crystal, space group, functional, "electrons per atom (filled shells, Pu 5f)", "band centre from the valence band top (filled shells, Pu 5f) [eV]", "electrons per atom (filled shells, S 3p)", "band centre from the valence band top (filled shells, S 3p) [eV]"
K2BiPuS4, P2/m, r2SCAN+rVV10, 5.3, -0.51, 4.8, -2.70